Calculated properties

formula  symmetry  functional  remark  result
Li12AgTi5Si6O29  P4mm  DFT (r2SCAN)  -  highest magnetic moment on any atom 0.39 Bohr magnetons; μ_0M_s 0.00 T; lowest energy among non-FM spin configurations, referenced to FM -66 meV per magnetic atom
TlCuFe2Se2S2  P2  DFT (r2SCAN)  -  highest magnetic moment on any atom 3.21 Bohr magnetons; μ_0M_s 0.00 T; lowest energy among non-FM spin configurations, referenced to FM -460 meV per magnetic atom
Sr2TaP2  Cm  DFT (r2SCAN)  the magnetic order is undecided  highest magnetic moment on any atom 0.08 Bohr magnetons; μ_0M_s 0.00 T; Fermi-level spin polarization magnitude 7 %
Zn2InCrS5  Pc  r2SCAN+rVV10  the magnetic order is undecided  highest magnetic moment on any atom 2.88 Bohr magnetons; μ_0M_s 0.19 T; lowest energy among non-FM spin configurations, referenced to FM 0.0 meV per magnetic atom
Mn3IrCu8Te2  R-3m  DFT (r2SCAN)  the magnetic order is undecided  highest magnetic moment on any atom 3.79 Bohr magnetons; μ_0M_s 0.17 T; Fermi-level spin polarization magnitude 55 %; lowest energy among non-FM spin configurations, referenced to FM -224 meV per magnetic atom
InVTe3  Pnma  r2SCAN+rVV10  the magnetic order is undecided  highest magnetic moment on any atom 2.05 Bohr magnetons; μ_0M_s 0.16 T; lowest energy among non-FM spin configurations, referenced to FM 2 meV per magnetic atom
Ru2IrO6  P21/c  DFT (r2SCAN)  -  highest magnetic moment on any atom 0.74 Bohr magnetons; μ_0M_s 0.00 T; Fermi-level spin polarization magnitude 0.00 %; lowest energy among non-FM spin configurations, referenced to FM -27.2 meV per magnetic atom
Na4LiV2MnH12  P4/mmm  r2SCAN+rVV10  the magnetic order is undecided  highest magnetic moment on any atom 3.61 Bohr magnetons; μ_0M_s 0.00 T; Fermi-level spin polarization magnitude 0.00 %; lowest energy among non-FM spin configurations, referenced to FM -1 meV per magnetic atom